First-principles data

formula, space group, system, functional, remark, result
Al2InAs3, Cc, -, r2SCAN+rVV10, -, elastic constant C44 34.3 GPa; elastic constant C55 34.0 GPa; elastic constant C66 42.6 GPa; elastic constant C15 11.8 GPa; elastic constant C25 -11.8 GPa; elastic constant C35 0.1 GPa
Co7(TeO3)4Br6, C2/c, -, r2SCAN+U, -, convex hull distance ΔE_hull 0.0 meV/atom; crystallographic density Dx 4.87 g/cm3; formation energy with SOC -1.094 eV per atom
NbLi2S3, P-1, -, r²SCAN, -, convex hull distance ΔE_hull 44 meV/atom; atomization energy per atom 4.44 eV per atom; crystallographic density Dx 3.33 g/cm3
SnAu2SrGe, P4/nmm, -, r²SCAN, -, position of the reflectivity dip 580 nm; reflectance at the local minimum of the reflection spectrum 43 %
orthorhombic TiLa2O5, -, -, r2SCAN shifted to the HSE06 gap, -, energy at which direct absorption first reaches 1 per micrometre 5.30 eV; calculated absorption edge offset above Eg 0.17 eV; energy at which direct absorption first reaches 10 per micrometre 5.47 eV; direct absorption coefficient at 589 nm 0.00 per μm; ideal solar conversion efficiency of a 0.5 micron thick PV cell without phonon-assisted absorption 0.0 %
GaPd2La2, C2/m, -, r²SCAN, -, formation energy per atom -0.82 eV per atom
OsLu2Ba3O9, P-3m1, -, r²SCAN, -, net spin moment 0.13 μB per atom
Ru5NiV4, P4/mmm, 99Ru Mössbauer spectroscopy, r²SCAN, -, average isomer shift relative to Ru metal 0.04 mm/s
SrEuO2H2Br2, Cm, -, r²SCAN, -, me* 0.38 m₀
Ti2AuZn, P4/mmm, -, r²SCAN, "metallic, and in good metals electrons carry most of the heat", bulk-to-shear modulus ratio 2.27; longitudinal speed of sound 4.81 km/s; transverse speed of sound 2.53 km/s; average sound velocity 2.83 km/s; T_Debye 334 K; κ_min 0.86 W/(m K)
Ni5Mg, Cmmm, -, r²SCAN, -, elastic constant C11 230 GPa; elastic constant C12 133 GPa; elastic constant C13 133 GPa; elastic constant C22 228 GPa; elastic constant C23 131 GPa; elastic constant C33 224 GPa
KCrO2, P63/mmc, -, r2SCAN+U shifted to the HSE06 gap, -, RI at 589 nm (polarization ⊥ c) 2.04; refractive index for 589 nm light polarised parallel to the c-axis 1.91